Simulation summary

With DFT (r2SCAN), we obtain for CaIr2Al2 in I4/mmm a magnetic moment of 0.0 μB/atom.
Calculations on Fe₆B₅C in Amm2 with DFT (r2SCAN) yield a magnetic moment of 1.0 μB/atom.
With DFT (r2SCAN), we obtain for OsNdB₄ in Pbam (remark: 4f moments left out) a magnetic moment of 0.0 μB/atom.
With r²SCAN+U, we obtain for VCu₃O₄ in I4̄2m a magnetic moment of 0.0 μB/atom.
With DFT (r2SCAN), we obtain for MgZn4S5 in P3m1 a magnetic moment of 0.0 μB/atom.
With DFT (r2SCAN), we obtain for Al₂Ir₃Co₃ in P4/mmm a magnetic moment of 0.8 μB/atom.
Calculations on ordered Cd₀.₂Zn₀.₈S in P3m1 with r²SCAN+rVV10 yield a magnetic moment of 0.0 μB/atom.
With DFT (r2SCAN), we obtain for CrTiO4 in Cmmm a magnetic moment of 0.3 μB/atom.
Calculations on Au₃Fe₁₀Mn₃N₁₄ in R3̄m with DFT (r2SCAN) yield a magnetic moment of 0.0 μB/atom.
With DFT (r2SCAN), we obtain for Hf₆Sc₂N₉ in P3̄1m a magnetic moment of 0.0 μB/atom.
With r²SCAN+rVV10, we obtain for MgCaAsI in R3̄m a magnetic moment of 0.0 μB/atom.
With DFT (r2SCAN), we obtain for Ta₂Pb₂O₇ in C2 a magnetic moment of 0.0 μB/atom.